Simulation summary

orthorhombic GeBi2S2Te2 (Imm2, no. 44) by PBE => unit cell dimension a 5.764 Å, lattice parameter b 6.171 Å, c-axis length 12.22 Å, theoretical density 6.188 g/cc, mean NN distance 2.676 Å, shortest center-to-vertex distance in the S coordination polyhedron 2.303 Å